Calculated properties

DFT (r2SCAN) gives Al4 La1 Ni2 Y1 (Amm2) a shear modulus G of 51.9 GPa, an elastic modulus (E) of 130 GPa, a Poisson's ratio σ of 0.25, a ρ of 4.99 g cm⁻³, a bulk modulus of elasticity of 85.5 GPa and an A_U of 0.52.